When an O atom (bonded to 1 Ga and 3 Zn; 2.89 Å from the defect) at an O vacancy holding two H (charge +2; as one H on metal and a hydroxyl; the missing O was bonded to 3 In and 1 Ga; nearest metals In at 2.1 Å, In at 2.2 Å, Ga at 2.3 Å, In at 2.4 Å and Ga at 3.4 Å) in InGaZnO₄ with an amorphous structure is calculated with DFT-r2SCAN (remark: such values missed their lab check; a learned potential made the glass; the sign means little, as η is near 1), the nuclear quadrupole coupling constant C_Q of ¹⁷O is 4.04 MHz and the electric field gradient asymmetry parameter is 0.90.